Simulation summary

According to rev-vdW-DF2//r2SCAN+rVV10, an inhibitor layer of tris(dimethylamino)(methyl)silane (bound by SiMe(NMe2)3 + H* → SiC5H15N2* + C2H7N) on amorphous Al2O3 surface bearing 7.2 OH groups per nm² (simulation cell cross-section 1.11 nm²) (remark: r2SCAN+rVV10 missed its lab check on layers' densities and losses; one patch of a glass that a learned potential made; the slab has a lower form) has a reaction energy per added molecule (from 0 to 0.9 per nm²) of -1.40 eV.
At the optB88-vdW//rev-vdW-DF2 level, the Langmuir–Hinshelwood step RuF5* + SiI3* → RuF4* + SiFI3* on the mixed Ru–Si termination of RuSi(110) (structure type CsCl) (remark: the same calculation in rev-vdW-DF2 missed its lab check; only an estimate, as no saddle converged; further bonds break past the saddle) shows an activation barrier from the separately adsorbed reactants of 0.77 eV.
At the HSE06-D3(BJ)//r2SCAN+rVV10 level, the etch step (*Ge)2(*GeH)GeH + HBr(g) → (*Ge)2GeHBr + *GeH2 (HBr breaking the Ge-Ge dimer bond) on H-terminated Ge(100)-(2×1) (one H per dimer atom) (supercell cross-section 1.28 nm²) (remark: its k-points omit Γ, so the gap may be too wide) shows a calculated gap of the thin slab with its surface states (before the step) of 1.74 eV, a highest occupied level of the slab (before the step, relative to vacuum) of -5.11 eV, a lowest unoccupied level of the slab (before the step, relative to vacuum) of -3.37 eV, a calculated gap of the thin slab with its surface states (at the transition state) of 1.69 eV and a calculated gap of the thin slab with its surface states (with the products adsorbed) of 1.85 eV.
According to r2SCAN+rVV10, wz-GaN with a cation-site Sc concentration of 41.7% ((0001) growth plane, -3% biaxial strain, one quasi-random Ga28Sc20N48 simulation cell, free of domain walls) (remark: not checked against measurements) has an elastic constant C11 of 296 GPa, an elastic constant C12 of 159 GPa, an elastic constant C13 of 137 GPa, an elastic constant C33 of 284 GPa and an elastic constant C44 of 57 GPa.
According to PBEsol, F at the coincidence interface of Ir(111) with Ti-terminated TiN(111) (one solute atom per 1.02 nm², matched at 16:13 surface cells, rotated by 13.9°, TiN strained by 0.8% and 0.8%) (remark: the same calculation in r2SCAN missed its lab check; an idealized interface, with no sites tried inside the TiN; the conductor would break within itself first) has a Rice-Wang change in the work of separation per solute atom (negative if embrittling) (solute on the Ir fracture surface) of -1.53 eV.
At the RPBE//rev-vdW-DF2 level, the reaction CH2CH* → C2H2* + H* on Al/Sc-terminated Al3Sc(111) (remark: not checked against measurements) shows a reaction energy (each species adsorbed separately) of -0.27 eV.
At the rev-vdW-DF2 on r2SCAN+rVV10 geometries level, one HF molecule in organosilicate glass (SiCOH) with one methyl group to each Si (modelled as Si22C22O33H66) (at one cell's lowest site, centred 2.32 Å from the nearest atom of the undisturbed glass, closest contacts H to O 1.62 Å and F to H 2.41 Å) (remark: not checked against measurements; the glass is a bond-switching model) shows a solution energy (from the free gas, negative if bound) of -0.51 eV.
According to r2SCAN, a P-for-O substitution (P(O)) in alpha-Ga2O3 [R-3c] has a distance from the P atom to its nearest neighbour, O (charge +7) of 1.52 Å, a displacement of the P atom from the lattice site (charge +7) of 2.21 Å, a distance from the P atom to its nearest neighbour, O (charge +5) of 1.54 Å, a displacement of the P atom from the lattice site (charge +5) of 1.36 Å, a distance from the P atom to its nearest neighbour, O (charge +4) of 1.60 Å and a displacement of the P atom from the lattice site (charge +4) of 1.36 Å.
At the ωB97M-V//ωB97X-D3(BJ) level, gaseous GeMe(OMe) (name: methoxo(methyl)germanium) shows a Ge 4p share of the extra electron's orbital in the relaxed anion of 88 %, a O 2p share of the extra electron's orbital in the relaxed anion of 6 % and a root-mean-square radius of the extra electron's orbital in the relaxed anion of 2.2 Å.
According to HSE06 ΔSCF on r2SCAN geometries, an O atom (of a hydroxyl; neighbours Ga at 1.88 Å (which has 5 O), Ga at 1.95 Å (6 O); H at 1.004 Å; 1.0 Å from the defect) at interstitial H (charge -1; as a hydroxyl; nearest metals Ga at 2.3 Å, Ga at 2.4 Å, In at 2.6 Å, Ga at 2.8 Å and Ga at 3.0 Å) in amorphous indium-gallium oxide (1:5 In:Ga) (remark: a learned potential made the glass; metals trap two of the electrons, and in HSE06 such forms are almost never as stable as charge +1; without the cell's charged background, about 0.2 eV higher per unit of positive charge) has a core-level O 1s binding-energy shift (relative to its element's mean in the defect-free film) of 0.55 eV.
According to rev-vdW-DF2, the reaction CH2N* → CH2* + N* on Al-terminated γ-TiAl(110) (remark: not checked against measurements) has a reaction energy (each species adsorbed separately) of -1.06 eV.
At the r2SCAN ΔSCF on HSE06 geometries level, an Al atom (bonded to 3 O at 1.77 to 2.01 Å; 1.6 Å from the defect's centre; 3.7 Å into the amorphous Al2O3 from the interface) at an O vacancy (charge 0; 5.1 Å into the amorphous Al2O3 from the interface) in a stack of amorphous InGaZnO4 capped with amorphous Al2O3 (remark: atoms' shifts narrowly missed their lab check; one small model of the interface; the frozen core made Al's shifts 12% off in test molecules) shows a core-level Al 2p binding-energy shift (relative to the mean line inside the amorphous Al2O3 without the defect) of -0.87 eV.
According to RPBE//rev-vdW-DF2, the surface step Ti(NH)Br3* + H* → Ti(NH)Br2* + HBr* on the N/Ti-terminated (100) face of TiN (remark: freeing the products takes more than this barrier; a reactant or product has no intact minimum) has an activation barrier from the separately adsorbed reactants of 1.82 eV.
According to CCSD(T)//ωB97X-D3(BJ), the gas-phase dissociative electron attachment e⁻ + SiH3(SiMe3) → SiH2(SiMe3)⁻ + H (remark: not checked against measurements) has a thermochemical threshold energy at 0 K of 2.14 eV.
At the PBEsol level, the step along [010] on the Al-ended (100) surface of RuAl [Pm-3m] (unreconstructed, one layer high, from the vicinal (301) surface with terraces 8.9 Å wide, second lowest-energy edge termination in PBEsol at midway chemical potentials, whose least coordinated atom is Al with 8 neighbours, with 0.5 fewer Al atoms per period than the crystal and its terraces would have) (remark: the same calculation in r2SCAN+rVV10 missed its lab check) shows a step formation energy per period (chemical potentials midway between the pure elements' limits) of 1160 meV, a step formation energy per length (chemical potentials midway between the pure elements' limits) of 389.7 meV/Å, a step formation energy per period (Ru-rich, at pure Ru's chemical potential) of 853 meV and a step formation energy per period (Al-rich, at pure Al's chemical potential) of 1468 meV.
According to RPBE ΔSCF on r2SCAN+rVV10 geometries, a Cl atom (bonded to Hf) of intact adsorbed HfCl4 on bare Cu(111) (coverage 1.14 per nm²) (remark: its lab check passed, but had no case like this) has a core-level Cl 2p3/2 binding energy (from the Fermi level, calibrated to one measured line) of 198.51 eV.